Simulation summary

HSE predicts that BaZnSi (P6₃/mmc, no. 194) (r²SCAN geometry) has a ballistic conductance per area (across the (0001) plane) of 0.0612 ×10¹⁵ S/m², a ballistic conductance per area (across the (10-10) plane) of 0.109 ×10¹⁵ S/m², a ballistic conductance per area (across the (11-20) plane) of 0.110 ×10¹⁵ S/m² and a ballistic conductance per area (across the (10-11) plane) of 0.105 ×10¹⁵ S/m².

GGA-PBEsol predicts that C14 Laves phase KAu₂ (r²SCAN geometry) has a ballistic conductance per area (across the (0001) plane) of 0.310 ×10¹⁵ S/m², a ballistic conductance per area (across the (10-10) plane) of 0.334 ×10¹⁵ S/m², a ballistic conductance per area (across the (11-20) plane) of 0.349 ×10¹⁵ S/m² and a ballistic conductance per area (across the (10-11) plane) of 0.378 ×10¹⁵ S/m².

GGA-PBEsol predicts that Ti₂Rh (I4/mmm, no. 139) (remark: not checked against measurements) has a ballistic conductance per area (across the (001) plane) of 0.435 ×10¹⁵ S/m², a ballistic conductance per area (across the (100) plane) of 0.607 ×10¹⁵ S/m², a ballistic conductance per area (across the (110) plane) of 0.531 ×10¹⁵ S/m², a ballistic conductance per area (across the (101) plane) of 0.586 ×10¹⁵ S/m², a ballistic conductance per area (across the (111) plane) of 0.535 ×10¹⁵ S/m² and a ballistic conductance per area (mean over all planes) of 0.524 ×10¹⁵ S/m².

HSE gives ZrRuAs (P-62m) (r2SCAN structure) a ballistic conductance per area (across the (0001) plane) of 0.537 ×10¹⁵ S/m², a ballistic conductance per area (across the (10-10) plane) of 0.282 ×10¹⁵ S/m², a ballistic conductance per area (across the (11-20) plane) of 0.280 ×10¹⁵ S/m² and a ballistic conductance per area (across the (10-11) plane) of 0.488 ×10¹⁵ S/m².

r²SCAN predicts that LaOsGe₃ (I4mm, no. 107) (r²SCAN geometry) has a ballistic conductance per area (across the (001) plane) of 0.472 ×10¹⁵ S/m², a ballistic conductance per area (across the (100) plane) of 0.319 ×10¹⁵ S/m², a ballistic conductance per area (across the (110) plane) of 0.308 ×10¹⁵ S/m², a ballistic conductance per area (across the (101) plane) of 0.358 ×10¹⁵ S/m² and a ballistic conductance per area (across the (111) plane) of 0.331 ×10¹⁵ S/m².

r²SCAN + spin-orbit coupling predicts that ZrPd (Cmcm, no. 63) (DFT-r2SCAN optimised structure, a_0 < c_0 < b_0) (remark: the lattice has imaginary phonons at 295 K in one or more functionals) has a ballistic conductance per area (across the (001) plane) of 0.357 ×10¹⁵ S/m², a ballistic conductance per area (across the (100) plane) of 0.460 ×10¹⁵ S/m², a ballistic conductance per area (across the (010) plane) of 0.412 ×10¹⁵ S/m², a ballistic conductance per area (across the (110) plane) of 0.460 ×10¹⁵ S/m², a ballistic conductance per area (across the (101) plane) of 0.457 ×10¹⁵ S/m² and a ballistic conductance per area (across the (011) plane) of 0.365 ×10¹⁵ S/m².

HSE predicts that hexagonal Laves phase ReBe₂ (r²SCAN geometry) has a ballistic conductance per area (across the (0001) plane) of 0.878 ×10¹⁵ S/m², a ballistic conductance per area (across the (10-10) plane) of 0.716 ×10¹⁵ S/m², a ballistic conductance per area (across the (11-20) plane) of 0.716 ×10¹⁵ S/m² and a ballistic conductance per area (across the (10-11) plane) of 0.773 ×10¹⁵ S/m².

GGA-PBEsol predicts that V₃GeC (Cmcm, no. 63) (DFT-r2SCAN optimised structure, a_0 < c_0 < b_0) has a ballistic conductance per area (across the (001) plane) of 0.641 ×10¹⁵ S/m², a ballistic conductance per area (across the (100) plane) of 0.388 ×10¹⁵ S/m², a ballistic conductance per area (across the (010) plane) of 0.403 ×10¹⁵ S/m², a ballistic conductance per area (across the (110) plane) of 0.394 ×10¹⁵ S/m², a ballistic conductance per area (across the (101) plane) of 0.466 ×10¹⁵ S/m² and a ballistic conductance per area (across the (011) plane) of 0.603 ×10¹⁵ S/m².

r²SCAN predicts that LaIr₄B₄ (P4₂/n, no. 86) (r²SCAN geometry) has a ballistic conductance per area (across the (001) plane) of 0.373 ×10¹⁵ S/m², a ballistic conductance per area (across the (100) plane) of 0.167 ×10¹⁵ S/m², a ballistic conductance per area (across the (110) plane) of 0.172 ×10¹⁵ S/m², a ballistic conductance per area (across the (101) plane) of 0.345 ×10¹⁵ S/m² and a ballistic conductance per area (across the (111) plane) of 0.323 ×10¹⁵ S/m².

r²SCAN + spin-orbit coupling predicts that Lu₅Au₂Te₂ (Cmce, no. 64) (relaxed using the r2SCAN functional, b the shortest axis and a the longest) (remark: without dispersion, so weakly bound layers or chains may lie too far apart) has a ballistic conductance per area (across the (111) plane) of 0.168 ×10¹⁵ S/m².

HSE gives delta-NbNi₃ (DFT-r2SCAN optimised structure, a_0 < c_0 < b_0) a ballistic conductance per area (across the (111) plane) of 0.531 ×10¹⁵ S/m².

r²SCAN gives CaRh₂Ge₂ (I4/mmm, no. 139) (remark: not checked against measurements) a ballistic conductance per area (across the (001) plane) of 0.481 ×10¹⁵ S/m², a ballistic conductance per area (across the (100) plane) of 0.368 ×10¹⁵ S/m², a ballistic conductance per area (across the (110) plane) of 0.367 ×10¹⁵ S/m², a ballistic conductance per area (across the (101) plane) of 0.391 ×10¹⁵ S/m², a ballistic conductance per area (across the (111) plane) of 0.375 ×10¹⁵ S/m² and a ballistic conductance per area (mean over all planes) of 0.407 ×10¹⁵ S/m².

LAK predicts that CaNi₄Sn₂ (I4/mcm, no. 140) (r²SCAN geometry) has a ballistic conductance per area (across the (001) plane) of 0.568 ×10¹⁵ S/m², a ballistic conductance per area (across the (100) plane) of 0.363 ×10¹⁵ S/m², a ballistic conductance per area (across the (110) plane) of 0.354 ×10¹⁵ S/m², a ballistic conductance per area (across the (101) plane) of 0.506 ×10¹⁵ S/m² and a ballistic conductance per area (across the (111) plane) of 0.460 ×10¹⁵ S/m².

HSE predicts that MnP-type PdSi (Pnma, no. 62) (remark: not checked against measurements) has a ballistic conductance per area (across the (111) plane) of 0.556 ×10¹⁵ S/m² and a ballistic conductance per area (mean over all planes) of 0.547 ×10¹⁵ S/m².

r²SCAN + spin-orbit coupling gives CaPdAl (Pbcm) (r2SCAN structure, axes c < a < b) a ballistic conductance per area (across the (001) plane) of 0.360 ×10¹⁵ S/m², a ballistic conductance per area (across the (100) plane) of 0.205 ×10¹⁵ S/m², a ballistic conductance per area (across the (010) plane) of 0.457 ×10¹⁵ S/m², a ballistic conductance per area (across the (110) plane) of 0.336 ×10¹⁵ S/m², a ballistic conductance per area (across the (101) plane) of 0.296 ×10¹⁵ S/m² and a ballistic conductance per area (across the (011) plane) of 0.388 ×10¹⁵ S/m².

r²SCAN gives SrNi₄Sn₂ (I4/mcm, no. 140) (r²SCAN geometry) a ballistic conductance per area (across the (001) plane) of 0.598 ×10¹⁵ S/m², a ballistic conductance per area (across the (100) plane) of 0.411 ×10¹⁵ S/m², a ballistic conductance per area (across the (110) plane) of 0.407 ×10¹⁵ S/m², a ballistic conductance per area (across the (101) plane) of 0.560 ×10¹⁵ S/m² and a ballistic conductance per area (across the (111) plane) of 0.515 ×10¹⁵ S/m².

GGA-PBEsol gives BaPtCd₂ (Cmcm, no. 63) (DFT-r2SCAN optimised structure, a_0 < c_0 < b_0) a ballistic conductance per area (across the (111) plane) of 0.420 ×10¹⁵ S/m².

LAK gives RhAs (Pnma, no. 62) (r2SCAN-optimized geometry with lattice parameters b < a < c) a ballistic conductance per area (across the (111) plane) of 0.368 ×10¹⁵ S/m².

HSE predicts that La₂Pd₂Pb (P4/mbm, no. 127) (r²SCAN geometry) has a ballistic conductance per area (across the (001) plane) of 0.369 ×10¹⁵ S/m², a ballistic conductance per area (across the (100) plane) of 0.321 ×10¹⁵ S/m², a ballistic conductance per area (across the (110) plane) of 0.324 ×10¹⁵ S/m², a ballistic conductance per area (across the (101) plane) of 0.384 ×10¹⁵ S/m² and a ballistic conductance per area (across the (111) plane) of 0.386 ×10¹⁵ S/m².

r²SCAN + spin-orbit coupling gives La₂Te₅ (Cmcm, no. 63) (DFT-r2SCAN optimised structure, a_0 < c_0 < b_0) (remark: without dispersion, so weakly bound layers or chains may lie too far apart) a ballistic conductance per area (across the (001) plane) of 0.401 ×10¹⁵ S/m², a ballistic conductance per area (across the (100) plane) of 0.401 ×10¹⁵ S/m², a ballistic conductance per area (across the (010) plane) of 0.00211 ×10¹⁵ S/m², a ballistic conductance per area (across the (110) plane) of 0.399 ×10¹⁵ S/m², a ballistic conductance per area (across the (101) plane) of 0.335 ×10¹⁵ S/m² and a ballistic conductance per area (across the (011) plane) of 0.399 ×10¹⁵ S/m².

GGA-PBEsol predicts that LaHg₃ (P6₃/mmc, no. 194) (r²SCAN geometry) has a ballistic conductance per area (across the (0001) plane) of 0.490 ×10¹⁵ S/m², a ballistic conductance per area (across the (10-10) plane) of 0.495 ×10¹⁵ S/m², a ballistic conductance per area (across the (11-20) plane) of 0.504 ×10¹⁵ S/m² and a ballistic conductance per area (across the (10-11) plane) of 0.488 ×10¹⁵ S/m².

r²SCAN + spin-orbit coupling predicts that β-ZrSi (Cmcm) (r2SCAN structure, axes c < a < b) has a ballistic conductance per area (across the (001) plane) of 0.340 ×10¹⁵ S/m², a ballistic conductance per area (across the (100) plane) of 0.300 ×10¹⁵ S/m², a ballistic conductance per area (across the (010) plane) of 0.293 ×10¹⁵ S/m², a ballistic conductance per area (across the (110) plane) of 0.305 ×10¹⁵ S/m², a ballistic conductance per area (across the (101) plane) of 0.300 ×10¹⁵ S/m² and a ballistic conductance per area (across the (011) plane) of 0.343 ×10¹⁵ S/m².

LAK predicts that Cr₂B (I4/mcm, no. 140) (r²SCAN geometry) (remark: the lattice has imaginary phonons at 295 K in one or more functionals) has a ballistic conductance per area (across the (001) plane) of 1.10 ×10¹⁵ S/m², a ballistic conductance per area (across the (100) plane) of 0.597 ×10¹⁵ S/m², a ballistic conductance per area (across the (110) plane) of 0.605 ×10¹⁵ S/m², a ballistic conductance per area (across the (101) plane) of 0.915 ×10¹⁵ S/m² and a ballistic conductance per area (across the (111) plane) of 0.824 ×10¹⁵ S/m².

RPBE gives Heusler ScCu₂In (Fm3̄m, no. 225) (remark: not checked against measurements) a ballistic conductance per area (across the (001) plane) of 0.527 ×10¹⁵ S/m², a ballistic conductance per area (across the (110) plane) of 0.534 ×10¹⁵ S/m², a ballistic conductance per area (across the (111) plane) of 0.572 ×10¹⁵ S/m² and a ballistic conductance per area (mean over all planes) of 0.546 ×10¹⁵ S/m².